With PBEsol, we obtain for a substitutional Cr dopant in alpha-elemental iron (remark: the same calculation in RPBE missed its lab check) a relaxation volume of 1.4 Å3, a strain derivative of the formation energy under tensile biaxial strain in the (110) plane of -24 meV/% and a slope of defect formation energy vs. axial tensile strain, uniaxial stress in the [100] direction of -6 meV/%.

Calculations on K migration by the vacancy mechanism in TiB2 in P6/mmm (on Ti's site, paired with a vacancy of Ti) with PBEsol on r²SCAN geometries (remark: not checked against measurements; activation energies built on it missed their lab check) yield an activation energy for migration within the (001) plane of 5.24 eV, an upper bound on the barrier to 3D long-range migration, Em of 8.09 eV and a highest saddle-point energy for solute jumps, relative to the most stable solute–vacancy pair of 1.43 eV.

With r²SCAN+rVV10, we obtain for a neutral S atom on Si's site in H-covered Si(001)-2×1, strained by −3.0% in its plane (2.22 nm² cell) (remark: a carrier lies partly on the slab's underside) a mean length of the S atom's bonds to the host (in the fourth atomic layer (under a dimer row)) of 2.39 Å, a mean length of the S atom's bonds to the host (in the sixth atomic layer) of 2.41 Å and a mean length of the S atom's bonds to the host (in the ninth atomic layer) of 2.41 Å.

With r²SCAN+rVV10, we obtain for a single Pd adatom on monolayer MoSe2 (remark: this method missed its lab check on barriers) a surface migration energy by the hopping mechanism, easiest direction of 0.423 eV.